Calculated properties

* ScInN2 in P4/mmm, Cd substituting for In, 1 in 8: DFT-PBEsol (remark: doubtful) total spin magnetic moment of the cell 0.158 Bohr magnetons, maximum local spin moment 0.018 Bohr magnetons
* CdSnSb2, (11-20) film, about 7 Å thick (on the ordered crystal's own axes): DFT-PBEsol (remark: doubtful: the k-mesh, or the interpolation on it, may be too coarse) DOS within ~0.2 eV of E_F 0.552 states/eV per atom
* Ga2SeS, neutral Se-on-S antisite in a sheet, 48-atom cell: DFT-PBE calculated maximum gap around the Fermi energy 1.777 eV, calculated energy separation between the highest filled and lowest empty states 1.777 eV
* ordered Na0.5Li0.5Cl0.5Br0.5 in R3m, point defect V(Li)^{0}, calculated in a cell of 28 atoms: DFT-PBE mean outward relaxation of the nearest neighbours around the defect 0.135 angstrom, maximum host-atom displacement 0.202 angstrom